Computed values

With DFT-r2SCAN, we obtain for an O atom (neighbours Ga at 1.81 Å (which has 4 O), Zn at 1.90 Å (4 O), In at 2.08 Å (4 O); 2.91 Å from the defect) at interstitial H (charge -1; as H on metal; nearest metals In at 1.8 Å, Ga at 2.7 Å, Zn at 2.9 Å, Ga at 2.9 Å and In at 2.9 Å) in amorphous InGaZnO₄ generated with a cooling rate of 3 K/ps (remark: such values missed their lab check; a learned potential made the glass; usually not the lowest form at this charge; includes a lasting rearrangement of the glass) a ¹⁷O NMR quadrupolar coupling parameter C_Q of 4.81 MHz and an electric field gradient asymmetry parameter of 0.69.